Simulation summary

crystal  case  theory  remark  surface energy (mean of both faces) [J/m^2]  ΔE vs. bulk monoclinic (P21/c) [meV per cation]
freestanding Hf0.5Zr0.5O2 membrane with (010) faces and 5 cation layers, derived from the polar oIII polymorph (Pca2_1)  polar axis along c, alternating Hf and Zr planes, clean surfaces  one-shot HSE06 on r²SCAN+rVV10 orbitals and geometries  not checked against measurements; it may have no barrier to the lower form; only metastable  1.8  677.1